Calculated properties

| crystal | system | theory | remark | energy relative to AbBcBbA BaAcAaB stacking [meV per unit cell] | interlayer spacing between the facing atomic planes [Å] |
|---|---|---|---|---|---|
| an antiparallel bilayer of MoSi2N4 with its upper layer shifted 5/12 of the cell's long diagonal from AbBcBbA AcCbCcA stacking | sites lettered from the bottom, anions in capitals, AbBcBbA BaAcAaB is at 1/3 | r2SCAN+rVV10 | not checked against measurements | 13.95 | 2.976 |